We ran r2SCAN+rVV10 on RbAgHfTe$_3$ (space group P2$_1$/m, no. 11) and found that its formation energy is -0.91 eV per atom. When CaCu$_3$Mn$_3$RuO$_{12}$ (space group R-3, no. 148) is calculated with r2SCAN+U, the formation energy is -1.64 eV per atom. When Ca$_3$In$_{12}$Ga (space group P4/mmm, no. 123) is calculated with r2SCAN meta-GGA, the formation energy is -0.29 eV per atom. We ran r2SCAN meta-GGA on Eu2BN2Cl (space group R-3m) and found that its formation energy is -1.69 eV per atom. When TlGeTaS$_5$ (space group P-1, no. 2) is calculated with r2SCAN meta-GGA, the formation energy is -0.76 eV per atom. When NbPdSn (space group P6$_3$/mmc, no. 194) is calculated with r2SCAN meta-GGA, the formation energy is -0.29 eV per atom. We ran r2SCAN+rVV10 on C7H8Br3N (space group P21/c) and found that its formation energy is -0.12 eV per atom. We ran r2SCAN+rVV10 on BaCaMgBr$_6$ (space group P-31c, no. 163) and found that its formation energy is -2.14 eV per atom. We ran r2SCAN+rVV10 on K$_3$Fe$_2$Se$_4$ (space group Pnma, no. 62) and found that its formation energy is -1.02 eV per atom. When Fe$_2$PdPt$_6$ (space group C2/m, no. 12) is calculated with r2SCAN meta-GGA, the formation energy is -0.23 eV per atom. We ran r2SCAN meta-GGA on TaCr2Si6 (space group C222) and found that its formation energy is -0.24 eV per atom. When Pd$_{12}$Cu$_6$Al (space group R-3, no. 148) is calculated with r2SCAN meta-GGA, the formation energy is -0.19 eV per atom. When ZrAgIn (space group P-6m2, no. 187) is calculated with r2SCAN meta-GGA, the formation energy is -0.25 eV per atom. When K2NaErCl6 (space group P21/c) is calculated with r2SCAN+rVV10, the formation energy is -2.48 eV per atom. When Mg$_2$VIr$_3$ (space group Cmmm, no. 65) is calculated with r2SCAN meta-GGA, the formation energy is -0.53 eV per atom. We ran r2SCAN+U on Sc$_2$VO$_5$ (space group Pna2$_1$, no. 33) and found that its formation energy is -3.37 eV per atom. When NaU$_2$Se$_6$ (space group Immm, no. 71) is calculated with r2SCAN+rVV10, the formation energy is -1.30 eV per atom. When ordered K$_{0.5}$Na$_{0.5}$FeI$_4$ (space group C2/m, no. 12) is calculated with r2SCAN+U+rVV10, the formation energy is -0.67 eV per atom. We ran r2SCAN+rVV10 on K$_4$ThSe$_4$ (space group C2/m, no. 12) and found that its formation energy is -1.60 eV per atom. When CoNiZn2 (space group P4/mmm) is calculated with r2SCAN meta-GGA, the formation energy is -0.12 eV per atom. When La$_6$ZnIn$_5$ (space group Cmmm, no. 65) is calculated with r2SCAN meta-GGA, the formation energy is -0.58 eV per atom. We ran r2SCAN meta-GGA on SrFe$_4$As$_{12}$ (space group Im-3, no. 204) and found that its formation energy is -0.26 eV per atom. We ran r2SCAN+U on LiGaCrO$_4$ (space group C2/c, no. 15) and found that its formation energy is -2.14 eV per atom. When K2NdIO6 (space group Fm-3m) is calculated with r2SCAN meta-GGA, the formation energy is -1.83 eV per atom.